Computed values

Formula	Case	Functional	Remark	Result
SiCl4* scission to SiCl3* + Cl* on Si-terminated Mo3Si (110) precovered by 7.4 Cl nm⁻²	surface cell area 1.35 nm²	harmonic transition-state theory on RPBE//rev-vdW-DF2	the layer rearranges into a higher form than its reference, and a lower one may exist; may be too fast, as any rise to the separated fragments isn't counted; the reactant is unbound in this method, so this means little	decadic logarithm of the forward rate coefficient in s⁻¹ at 200 °C -18.8; decadic logarithm of the forward rate coefficient in s⁻¹ at 300 °C -13.4; decadic logarithm of the forward rate coefficient in s⁻¹ at 400 °C -9.7
the reaction Al(CH3CH(CH2)CH3)2* + Ni(tmeda)Cl2* → Al(CH3CH(CH2)CH3)2Cl* + Ni(tmeda)Cl* on Al/Ni-terminated NiAl(110)	tmeda: tetramethylethylenediamine	harmonic transition-state theory on rev-vdW-DF2	this method missed its lab check on barriers; the path may rise further; only an estimate, as no saddle converged; further bonds break past the saddle	200 °C forward rate constant per site at unit coverages, log10(k/s⁻¹) 8.7; 300 °C forward rate constant per site at unit coverages, log10(k/s⁻¹) 9.2; 400 °C forward rate constant per site at unit coverages, log10(k/s⁻¹) 9.6; common logarithm of the rate constant of the back reaction in s⁻¹ per site, at 300 °C and unit coverages 0.4
reaction SiH2I2* → SiH2I* + I* on Ni-terminated δ-Ni2Si(100) (axes b < a < c) precovered with 5.7 I per nm²	surface cell area 1.05 nm²	harmonic transition-state theory on optB88-vdW//rev-vdW-DF2	the same calculation in rev-vdW-DF2 missed its lab check on clean surfaces' barriers; an adsorbed state may be short-lived; a lower path, on which other bonds change too, may exist	decadic logarithm of the forward rate coefficient in s⁻¹ at 200 °C 1.5; decadic logarithm of the forward rate coefficient in s⁻¹ at 300 °C 3.4; decadic logarithm of the forward rate coefficient in s⁻¹ at 400 °C 4.8; common logarithm of the rate constant of the back reaction in s⁻¹ per site, at 300 °C and unit coverages 3.8
the reaction TaF5* → TaF4* + F* on Si-terminated TaSi2(10-12) precovered with 13.8 H per nm²	1.53 nm² cell	harmonic transition-state theory on r²SCAN+rVV10//rev-vdW-DF2	the same calculation in rev-vdW-DF2 missed its lab check on clean surfaces' barriers; the layer rearranges into a higher form than its reference, and a lower one may exist; may be too fast, as any rise to the separated fragments isn't counted	decadic logarithm of the forward rate coefficient in s⁻¹ at 200 °C 3.8; decadic logarithm of the forward rate coefficient in s⁻¹ at 300 °C 5.2; decadic logarithm of the forward rate coefficient in s⁻¹ at 400 °C 6.2; log10 of the reactive sticking probability at 300 °C, assuming no blocking by the layer -5.5
reaction Ir(MeCp)(cod)* → Ir(cyclo[C(CH2)CHCHCHCH])(cod)* + H* on Ir(111) precovered with 7.4 O per nm²	1.61 nm² cell, cod: 1,5-cyclooctadiene	harmonic transition-state theory on rev-vdW-DF2	this method missed its lab check on clean surfaces' barriers; includes a transfer of charge that depends on the cell, and is probably overstated; may be too fast, as any rise to the separated fragments isn't counted	decadic logarithm of the forward rate coefficient in s⁻¹ at 200 °C 2.2; decadic logarithm of the forward rate coefficient in s⁻¹ at 300 °C 3.9; decadic logarithm of the forward rate coefficient in s⁻¹ at 400 °C 5.0
the reaction CH3F* → CH3* + F* on Al/Cu-terminated θ-CuAl2(101)	-	harmonic transition-state theory on r²SCAN+rVV10//rev-vdW-DF2	the same calculation in rev-vdW-DF2 missed its lab check on barriers	decadic logarithm of the forward rate coefficient in s⁻¹ at 200 °C 9.5; decadic logarithm of the forward rate coefficient in s⁻¹ at 300 °C 10.0; decadic logarithm of the forward rate coefficient in s⁻¹ at 400 °C 10.4; common logarithm of the rate constant of the back reaction in s⁻¹ per site, at 300 °C and unit coverages -11.7; log10 of the reactive sticking coefficient at 300 °C -2.2
the reaction acac* → CH3C(O)CHC(CH2)O* + H* on Rh(100)	acac: acetylacetonate	harmonic transition-state theory on r²SCAN+rVV10//rev-vdW-DF2	the same calculation in rev-vdW-DF2 missed its lab check on barriers	decadic logarithm of the forward rate coefficient in s⁻¹ at 200 °C 11.2; decadic logarithm of the forward rate coefficient in s⁻¹ at 300 °C 11.3; decadic logarithm of the forward rate coefficient in s⁻¹ at 400 °C 11.4; common logarithm of the rate constant of the back reaction in s⁻¹ per site, at 300 °C and unit coverages 6.0
the reaction Si2H6* + Br* → SiH3SiH2* + HBr* on Si-terminated tetragonal MoSi2(112) precovered with 6.5 Br per nm²	1.24 nm² cell	harmonic transition-state theory on rev-vdW-DF2	this method missed its lab check on clean surfaces' barriers; the surface itself rearranges; the layer has a lower arrangement that the search missed; the barrier may be too high, as the path starts above the reactants' lowest state; the layer rearranges into a higher form than its reference, and a lower one may exist	200 °C forward rate constant per site at unit coverages, log10(k/s⁻¹) -9.3; 300 °C forward rate constant per site at unit coverages, log10(k/s⁻¹) -5.6; 400 °C forward rate constant per site at unit coverages, log10(k/s⁻¹) -2.9
decomposition of surface-bound CH2CHO to surface-bound CH2CO and hydrogen adatom on Pt(111)	-	harmonic transition-state theory on RPBE//rev-vdW-DF2	-	decadic logarithm of the forward rate coefficient in s⁻¹ at 200 °C 11.0; decadic logarithm of the forward rate coefficient in s⁻¹ at 300 °C 11.4; decadic logarithm of the forward rate coefficient in s⁻¹ at 400 °C 11.7; common logarithm of the rate constant of the back reaction in s⁻¹ per site, at 300 °C and unit coverages 4.3
reaction MoO2(acac)2* + O* → MoO2(CH3C(O)CHC(CH2)O)(acac)* + OH* on Mo(111)	acac: acetylacetonate	harmonic transition-state theory on r²SCAN+rVV10//rev-vdW-DF2	the same calculation in rev-vdW-DF2 missed its lab check on barriers	200 °C forward rate constant per site at unit coverages, log10(k/s⁻¹) 5.7; 300 °C forward rate constant per site at unit coverages, log10(k/s⁻¹) 6.9; 400 °C forward rate constant per site at unit coverages, log10(k/s⁻¹) 7.8; common logarithm of the rate constant of the back reaction in s⁻¹ per site, at 300 °C and unit coverages 0.5
reaction Co(iPr-amd)2* → Co(CH3CH(CH3)NC(CH2)NCH(CH3)CH3)(iPr-amd)* + H* on Si-terminated CoSi2(111) precovered with 0.7 iPr-amd per nm²	1.49 nm² cell, iPr-amd: N,N'-diisopropylacetamidinate	harmonic transition-state theory on optB88-vdW//rev-vdW-DF2	the same calculation in rev-vdW-DF2 missed its lab check on clean surfaces' barriers; the barrier may be far too high, as the path may not begin at the reactant's lowest pose; may be too fast, as any rise to the separated fragments isn't counted	decadic logarithm of the forward rate coefficient in s⁻¹ at 200 °C 2.4; decadic logarithm of the forward rate coefficient in s⁻¹ at 300 °C 5.1; decadic logarithm of the forward rate coefficient in s⁻¹ at 400 °C 7.0; log10 of the reactive sticking probability at 300 °C, assuming no blocking by the layer -2.7
reaction Al(CH3)2(Cp)* → Al(CH3)(Cp)* + CH3* on Al-terminated Ni2Al3(10-11)	-	harmonic transition-state theory on RPBE//rev-vdW-DF2	an adsorbate's ring lies on the surface, and has nearly left its metal	decadic logarithm of the forward rate coefficient in s⁻¹ at 200 °C 11.9; decadic logarithm of the forward rate coefficient in s⁻¹ at 300 °C 12.4; decadic logarithm of the forward rate coefficient in s⁻¹ at 400 °C 12.8
reaction TiCpCl3* → TiCpCl2* + Cl* on Si-terminated C54-TiSi2(111) precovered with 17.6 Ti per nm²	surface cell area 1.36 nm²	harmonic transition-state theory on r²SCAN+rVV10//rev-vdW-DF2	the same calculation in rev-vdW-DF2 missed its lab check on clean surfaces' barriers; the program warned about an electronic state; an adsorbed state may be short-lived; it may split as it lands; may be too fast, as any rise to the separated fragments isn't counted	decadic logarithm of the forward rate coefficient in s⁻¹ at 200 °C 11.8; decadic logarithm of the forward rate coefficient in s⁻¹ at 300 °C 12.0; decadic logarithm of the forward rate coefficient in s⁻¹ at 400 °C 12.1
Al(CH3)2Cl* → Al(CH3)2* + Cl* on Al-terminated RuAl(100) with 3.1 Cp nm⁻² preadsorbed	surface cell area 1.61 nm²	harmonic transition-state theory on r²SCAN+rVV10//rev-vdW-DF2	the same calculation in rev-vdW-DF2 missed its lab check on clean surfaces' barriers; the barrier may be far too high, as the top wasn't joined to the reactant; no saddle, as the path falls straight to the products; may be too fast, as any rise to the separated fragments isn't counted	decadic logarithm of the forward rate coefficient in s⁻¹ at 200 °C 4.3; decadic logarithm of the forward rate coefficient in s⁻¹ at 300 °C 5.3; decadic logarithm of the forward rate coefficient in s⁻¹ at 400 °C 5.9
the reaction H2O* → OH* + H* on Ru(10-15) precovered with 2.2 tmm per nm²	1.35 nm² cell, tmm: trimethylenemethane	harmonic transition-state theory on optB88-vdW//rev-vdW-DF2	the same calculation in rev-vdW-DF2 missed its lab check on clean surfaces' barriers; the layer rearranges into a lower form than its reference; the layer has a lower arrangement that the search missed; counts from the reactant's rearranged layer; the search may have missed a lower arrangement of the layer	decadic logarithm of the forward rate coefficient in s⁻¹ at 200 °C 7.6; decadic logarithm of the forward rate coefficient in s⁻¹ at 300 °C 8.4; decadic logarithm of the forward rate coefficient in s⁻¹ at 400 °C 9.1
reaction Al(CH3CH(CH2)CH3)2(Cp)* → Al(CH3CH(CH2)CH3)2* + (Cp)* on Al/Cu-terminated η2-CuAl(001) (axes b < c < a)	-	harmonic transition-state theory on rev-vdW-DF2	this method missed its lab check on barriers; an adsorbate's ring lies on the surface, and has nearly left its metal	decadic logarithm of the forward rate coefficient in s⁻¹ at 200 °C 10.7; decadic logarithm of the forward rate coefficient in s⁻¹ at 300 °C 11.4; decadic logarithm of the forward rate coefficient in s⁻¹ at 400 °C 11.8
the reaction H2* → 2 H* on Al-terminated Al3Ta(110) precovered with 8.6 Cl per nm²	1.4 nm² cell	harmonic transition-state theory on optB88-vdW//rev-vdW-DF2	the same calculation in rev-vdW-DF2 missed its lab check on clean surfaces' barriers; the surface itself rearranges; the layer has a lower arrangement that the search missed; may include a further rebuilding of the surface; the saddle is mainly another motion than the bond's breaking	decadic logarithm of the forward rate coefficient in s⁻¹ at 200 °C 2.0; decadic logarithm of the forward rate coefficient in s⁻¹ at 300 °C 3.5; decadic logarithm of the forward rate coefficient in s⁻¹ at 400 °C 4.6
reaction AlH2(N(CH3)2)* → AlH(N(CH3)2)* + H* on Al-terminated D023-ZrAl3(110)	-	harmonic transition-state theory on r²SCAN+rVV10//rev-vdW-DF2	the same calculation in rev-vdW-DF2 missed its lab check on barriers	decadic logarithm of the forward rate coefficient in s⁻¹ at 200 °C 10.4; decadic logarithm of the forward rate coefficient in s⁻¹ at 300 °C 10.9; decadic logarithm of the forward rate coefficient in s⁻¹ at 400 °C 11.3; common logarithm of the rate constant of the back reaction in s⁻¹ per site, at 300 °C and unit coverages 11.8; log10 of the reactive sticking coefficient at 300 °C 0.0
bond cleavage in ScBr3* yielding ScBr2* and Br* on the Al/Sc-terminated (111) facet of Al3Sc decorated with Sc adatoms at 10.3 nm⁻²	surface cell area 1.16 nm²	harmonic transition-state theory on r²SCAN+rVV10//rev-vdW-DF2	the same calculation in rev-vdW-DF2 missed its lab check on clean surfaces' barriers; may include the slab's own magnetism; an adsorbed state may be short-lived; it may split as it lands; may be too fast, as any rise to the separated fragments isn't counted	decadic logarithm of the forward rate coefficient in s⁻¹ at 200 °C 9.6; decadic logarithm of the forward rate coefficient in s⁻¹ at 300 °C 10.1; decadic logarithm of the forward rate coefficient in s⁻¹ at 400 °C 10.4
reaction Ta(NH3)Cp(CO)* → Ta(NH2)Cp(CO)* + H* on N-terminated ε-TaN(10-11)	-	harmonic transition-state theory on optB88-vdW//rev-vdW-DF2	the same calculation in rev-vdW-DF2 missed its lab check on barriers; the barrier may be too low, as DFT didn't follow the whole path	decadic logarithm of the forward rate coefficient in s⁻¹ at 200 °C 4.0; decadic logarithm of the forward rate coefficient in s⁻¹ at 300 °C 5.5; decadic logarithm of the forward rate coefficient in s⁻¹ at 400 °C 6.7; common logarithm of the rate constant of the back reaction in s⁻¹ per site, at 300 °C and unit coverages -8.9
CH3CNCH2* → CH3CN* + CH2* on the Ni/Si-terminated NiSi(010) surface (b < a < c)	-	harmonic transition-state theory on optB88-vdW//rev-vdW-DF2	the same calculation in rev-vdW-DF2 missed its lab check on barriers	decadic logarithm of the forward rate coefficient in s⁻¹ at 200 °C 3.6; decadic logarithm of the forward rate coefficient in s⁻¹ at 300 °C 5.5; decadic logarithm of the forward rate coefficient in s⁻¹ at 400 °C 6.8; common logarithm of the rate constant of the back reaction in s⁻¹ per site, at 300 °C and unit coverages -0.5
reaction Hf(CH3O)(MeCp)2(CH3)(NH2)* → Hf(CH3O)(MeCp)2(CH3)* + NH2* on Hf/N-terminated HfN(100)	-	harmonic transition-state theory on optB88-vdW//rev-vdW-DF2	the same calculation in rev-vdW-DF2 missed its lab check on barriers	decadic logarithm of the forward rate coefficient in s⁻¹ at 200 °C 0.5; decadic logarithm of the forward rate coefficient in s⁻¹ at 300 °C 2.6; decadic logarithm of the forward rate coefficient in s⁻¹ at 400 °C 4.1; common logarithm of the rate constant of the back reaction in s⁻¹ per site, at 300 °C and unit coverages -1.0
formation of BHN(C(CH3)(NCH(CH3)2))(CH(CH3)2)* and H* from BH2N(C(CH3)(NCH(CH3)2))(CH(CH3)2)* on the (111) surface of copper	-	harmonic transition-state theory on rev-vdW-DF2	this method missed its lab check on barriers; a lower, chelated state may have been missed	decadic logarithm of the forward rate coefficient in s⁻¹ at 200 °C 7.3; decadic logarithm of the forward rate coefficient in s⁻¹ at 300 °C 8.3; decadic logarithm of the forward rate coefficient in s⁻¹ at 400 °C 9.1
the reaction cyclo[C(CH3)(SiH3)CHCHCHCH]* → (MeCp)* + SiH3* on Si-terminated ZrSi2(021) (axes c < a < b)	-	harmonic transition-state theory on rev-vdW-DF2	this method missed its lab check on barriers	decadic logarithm of the forward rate coefficient in s⁻¹ at 200 °C 7.6; decadic logarithm of the forward rate coefficient in s⁻¹ at 300 °C 8.6; decadic logarithm of the forward rate coefficient in s⁻¹ at 400 °C 9.3; common logarithm of the rate constant of the back reaction in s⁻¹ per site, at 300 °C and unit coverages -2.0; log10 of the reactive sticking coefficient at 300 °C -0.1
elementary step SiCl3F* → SiCl3* + F* at the Si/Ti-terminated (0001) surface of Ti5Si3	-	harmonic transition-state theory on r²SCAN+rVV10//rev-vdW-DF2	the same calculation in rev-vdW-DF2 missed its lab check on barriers; run without spin, with rev-vdW-DF2's change with spin added; the program warned about an electronic state; the barrier may be too low, as DFT didn't follow the whole path	decadic logarithm of the forward rate coefficient in s⁻¹ at 200 °C 8.2; decadic logarithm of the forward rate coefficient in s⁻¹ at 300 °C 9.0; decadic logarithm of the forward rate coefficient in s⁻¹ at 400 °C 9.5; common logarithm of the rate constant of the back reaction in s⁻¹ per site, at 300 °C and unit coverages -6.4; log10 of the reactive sticking coefficient at 300 °C 0.0
reaction SiCl4* → SiCl3* + Cl* on Si-terminated IrSi(011) (axes b < a < c) precovered with 10.2 P per nm²	surface cell area 1.57 nm²	harmonic transition-state theory on optB88-vdW//rev-vdW-DF2	the same calculation in rev-vdW-DF2 missed its lab check on clean surfaces' barriers; DFT didn't follow the whole path	decadic logarithm of the forward rate coefficient in s⁻¹ at 200 °C 5.1; decadic logarithm of the forward rate coefficient in s⁻¹ at 300 °C 6.3; decadic logarithm of the forward rate coefficient in s⁻¹ at 400 °C 7.2; log10 of the reactive sticking coefficient at 300 °C -5.7
*SiBr4 → *SiBr3 + *Br on Mo5Si3(110) (Si-terminated)	-	harmonic transition-state theory on RPBE//rev-vdW-DF2	the reactant is unbound in this method, so this means little	decadic logarithm of the forward rate coefficient in s⁻¹ at 200 °C 7.9; decadic logarithm of the forward rate coefficient in s⁻¹ at 300 °C 8.8; decadic logarithm of the forward rate coefficient in s⁻¹ at 400 °C 9.4
reaction Pt(CH3)3(Cp)* → Pt(cyclo[CCHCHCHCH])(CH3)3* + H* on Si-terminated PtSi(011) (axes b < a < c) precovered with 5.7 I per nm²	surface cell area 1.58 nm²	harmonic transition-state theory on rev-vdW-DF2	this method missed its lab check on clean surfaces' barriers; the surface itself rearranges; the layer rearranges into a higher form than its reference, and a lower one may exist; may be too fast, as any rise to the separated fragments isn't counted	decadic logarithm of the forward rate coefficient in s⁻¹ at 200 °C -7.1; decadic logarithm of the forward rate coefficient in s⁻¹ at 300 °C -3.8; decadic logarithm of the forward rate coefficient in s⁻¹ at 400 °C -1.6